DFT results

gaseous InCl3, name: indium trichloride by ωB97M-V//ωB97X-D3(BJ) (remark: not checked against measurements) => VIE 11.90 eV, adiabatic ionisation energy 11.01 eV, vertical electron affinity 1.07 eV, adiabatic electron affinity 2.43 eV, first VDE of the corresponding monoanion 3.48 eV
the gas-phase dissociative electron attachment e⁻ + MgCl(OiPr) → Mg(OiPr)⁻ + Cl by B2GP-PLYP-D3(BJ)//ωB97X-D3(BJ) (remark: not checked against measurements) => 0 K thermochemical limit for the reaction 3.57 eV